Within HISS, La6Co2Pt (space group P-31m) (on the lattice of La6Co2Ni) is found to have a density of states within about 0.2 eV of the Fermi level of 0.686 states/eV per atom.
lanthanum platinum lead silicide (LaPtPb2Si) (space group I4mm) (-2.4% uniaxial strain parallel to [110]) was studied in r2SCAN meta-GGA, where its density of states within about 0.2 eV of the Fermi level equals 0.287 states/eV per atom, its energy relative to the unstrained cell equals 3.572 meV/atom and its uniaxial stress, positive in tension equals -2.007 GPa.
Within DFT (PBEsol), the Mo-W-Ru-Co compound Mo2WRu4Co (space group C2/m) (under an applied pressure of 5 GPa) is found to have a density of states within about 0.2 eV of the Fermi level of 0.851 states/eV per atom.
Within r2SCAN+rVV10, aluminum germanide (Al8Ge) (space group I4/mmm) is found to have a density of states within about 0.2 eV of the Fermi level of 0.378 states/eV per atom.
Within DFT (PBEsol), TaV2Ge2 (space group P4/mbm) is found to have a density of states within about 0.2 eV of the Fermi level of 0.888 states/eV per atom.
zirconium tungsten chromium nitride (ZrW2CrN2) (space group P4mm) was studied in r2SCAN+rVV10, where its density of states within about 0.2 eV of the Fermi level equals 0.355 states/eV per atom.
Si4CSn3 (space group Pmm2) (biaxially strained by -1% in the (001) plane) was studied in SCAN, where its density of states within about 0.2 eV of the Fermi level equals 0.121 states/eV per atom.
CoPt2Pd2 (space group I4/mmm) was studied in v2-sregTM, where its density of states within about 0.2 eV of the Fermi level equals 1.192 states/eV per atom, its spin polarisation near the Fermi level equals -24.64 % and its largest spin moment on one atom equals 2.053 μB.
the Co-Ir compound Co5Ir (space group P4/mmm) was studied in OFR2, where its density of states within about 0.2 eV of the Fermi level equals 1.237 states/eV per atom, its spin polarisation near the Fermi level equals -43.14 % and its largest spin moment on one atom equals 1.747 μB.
Within r2SCAN meta-GGA, FeCu2Ga (space group P4/mmm) (on the lattice of FeNi2Ga) is found to have a density of states within about 0.2 eV of the Fermi level of 0.537 states/eV per atom, a mean Fermi velocity of 4.670 10⁵ m/s, a spin polarisation near the Fermi level of -38.20 % and a largest spin moment on one atom of 2.622 μB.
the W-Cu compound WCu (space group Pmma) was studied in r2SCAN meta-GGA, where its density of states within about 0.2 eV of the Fermi level equals 0.568 states/eV per atom and its mean Fermi velocity equals 4.849 10⁵ m/s.
Within DFT (PBEsol), SrBaZrVO6 (space group F-43m) is found to have a density of states within about 0.2 eV of the Fermi level of 0.316 states/eV per atom, a spin polarisation near the Fermi level of 88.07 % and a largest spin moment on one atom of 0.878 μB.
Within MGGAC, rock-salt HgS (space group Fm-3m) is found to have a density of states within about 0.2 eV of the Fermi level of 0.330 states/eV per atom and a mean Fermi velocity of 4.031 10⁵ m/s.
Within HSE06 hybrid DFT, Sc4BAs2 (space group I4/mmm) is found to have a density of states within about 0.2 eV of the Fermi level of 0.468 states/eV per atom.
Mo3IrN (space group Pm-3m) (on the lattice of Cr3IrN) was studied in AM05, where its density of states within about 0.2 eV of the Fermi level equals 0.653 states/eV per atom.
Within r2SCAN meta-GGA, the La-Pd-Au compound La2Pd2Au3 (space group C2/m) (biaxially strained by -1.5% in the (010) plane) is found to have a density of states within about 0.2 eV of the Fermi level of 0.414 states/eV per atom, an energy relative to the unstrained cell of 2.932 meV/atom and a mean in-plane stress, positive in tension of -1.479 GPa.